At the RPBE level, O transport along the coincidence interface of Mo(110) with Ru(0001) (15:16 surface unit cells, twist angle 24.7°, in-plane strain in Ru of 3% and 0.9%) (remark: the same calculation in r2SCAN missed its lab check; an idealized interface; the path in the bulk is nearly flat, and its top is unsure) shows a minimum activation energy over directions, referenced to bulk diffusion of 0.68 eV and a lowest grain-boundary diffusion activation energy relative to bulk, including the segregation energy of -0.24 eV.